Crystal, Case, Functional, Remark, Result
pristine NiSi(010) in the Pnma setting with b as the smallest lattice parameter, "Cl atom (bonded to Si of the surface; Cl-surface Si 2.18 Å) of reacted GeCl4 (split into Cl3Ge (on Ni and Si) and Cl (on Si)), adsorbed at a surface density of 0.89 × 10¹⁴ per cm²", r2SCAN+rVV10, "the thin slab distorts; the surface is metastable, as it has a lower form; other products may be lower", Δz above the uppermost heavy atom of the adsorbate-free surface 2.1 Å
"aqueous conversion of [Ta(C2H4O2)(OH)3(H2O)] (octahedral, singlet, ligand bound by 2 alcohol O) to [Ta(C2H4O2)(OH)3(H2O)2] (pentagonal bipyramidal, singlet, ligand bound by 2 alcohol O)", "balanced by liquid water; ligand, in any protonation state: ethylene glycol", ωB97M-V/SMD//B3LYP-D4 with 12 explicit outer waters and a learned potential's vibrations, not checked against measurements; unsure by about 10 kJ/mol, change in standard Gibbs free energy at 25 °C 35.0 kJ/mol
melt-quenched amorphous InGaZnO4 (quench rate 3 K/ps), "Ga atom (bonded to 4 O; 3.28 Å from the defect) at interstitial H (charge -1; as H on metal; nearest metals Ga at 1.6 Å, Zn at 2.0 Å, Zn at 2.4 Å, Ga at 3.1 Å and Zn at 3.1 Å)", LAK on r2SCAN geometries, "such values missed their lab check; a learned potential made the glass; usually not the lowest form at this charge; the sign means little, as η is near 1", ⁷¹Ga quadrupole coupling constant (C_Q) -24.1 MHz
RuCl2(CO)2(a) → RuCl2(CO)(a) + CO(a) on nitrogen-precovered ruthenium (0001) at 5.9 N nm⁻², in-plane cell area 1.02 nm², rev-vdW-DF2, "this method missed its lab check on clean surfaces' barriers; the layer rearranges into a higher form than its reference, and a lower one may exist; the barrier may be too high, as the path starts above the reactants' lowest state; the saddle has no imaginary mode on a rigid slab", reverse reaction barrier with respect to separately adsorbed products 1.27 eV
gas-phase DEA reaction TaH2F3 + e⁻ → TaH2F2⁻ + F, -, B2GP-PLYP-D3(BJ)//ωB97X-D3(BJ), not checked against measurements; a ground state's spin is unsure, thermodynamic threshold energy at 0 K 5.11 eV
"CoSi2(111) (bare, Si-Co-Si termination)", "B atom (in B2H5; bonded to 4 H and B) of reacted B2H6 (split into B2H5 (on Co and Si) and H (on Co)), adsorbed at a surface density of 0.91 × 10¹⁴ per cm²", r2SCAN ΔSCF on r2SCAN+rVV10 geometries, not checked against measurements; other products may be lower, B 1s core-level shift relative to B bonded to 4 H and one B in gas-phase B2H6 after adding the work function of the adsorbate-free surface -2.07 eV; initial-state component of the B 1s binding-energy shift with respect to B bonded to 4 H and another B in the free B2H6 molecule (vacuum-referenced by adding the adsorbate-free surface's work function) 0.87 eV; B 1s final-state shift vs. B bonded to 4 H and one B in gas-phase B2H6 after addition of the adsorbate-free substrate's work function -2.94 eV
hydroxylated α-cristobalite SiO2(101) with 4.9 single silanols per nm², "reaction O-Mo(NMe2)3* → O-MoH(NMe2)2* + MeN=CH2 (β-hydride elimination; following O-H* + Mo(NMe2)4 → O-Mo(NMe2)3* + HNMe2; the grafted Mo is bonded to one O of the surface), A = 1.63 nm² per surface cell", HSE06-D3(BJ)//r2SCAN+rVV10, not checked against measurements, "ΔE_rxn (adsorbed products, before desorption) 0.94 eV"
amorphous In-Ga-Zn oxide (In:Ga:Zn = 3:1:1), "In atom (bonded to 5 O; 3.94 Å from the defect) at an O vacancy holding one H (charge +1; as H on metal; the missing O was bonded to 2 In and 1 Ga; nearest metals Ga at 1.6 Å, In at 2.2 Å, In at 2.6 Å, In at 3.2 Å and In at 3.6 Å)", r2SCAN meta-GGA, "not checked against measurements; a learned potential made the glass; without the cell's charged background, about 0.2 eV higher per unit of positive charge; with the core hole its sign may differ", initial-state In 1s core-level shift (CLS) from the mean In binding energy in the defect-free film -0.12 eV; initial-state In 1s core-level binding energy shift relative to the same atom in the defect-free structure 0.09 eV